{"compound": "Y3Co4Ge4", "space_group": "I-43m", "method": "r2SCAN meta-GGA", "Y 4d electron count per atom (filled states)": 2.1, "mean energy of the filled yttrium 4d states measured from the Fermi level [eV]": -2.79, "Co 3d electron count per atom (filled states)": 7.9, "mean energy of the filled cobalt 3d states measured from the Fermi level [eV]": -2.12, "Ge 4s electron count per atom (filled states)": 1.4, "mean energy of the filled germanium 4s states measured from the Fermi level [eV]": -9.40}
{"compound": "RbNa2LiI4", "space_group": "Cmcm", "method": "r2SCAN+rVV10", "mean Rb Bader volume [Å³]": 30.1, "mean Na Bader volume [Å³]": 10.4, "mean Li Bader volume [Å³]": 4.0, "mean I Bader volume [Å³]": 57.8}
{"compound": "Y3BiO7", "space_group": "P-1", "method": "r2SCAN meta-GGA", "G-modulus [GPa]": 76.1, "Young's modulus [GPa]": 195, "ν": 0.28, "calculated density [g/cc]": 6.41, "K [GPa]": 150, "universal anisotropy index A^U": 0.11}
{"compound": "Ni8ZnP2", "space_group": "P-1", "method": "r2SCAN meta-GGA", "atomic volume [Å³/atom]": 10.9}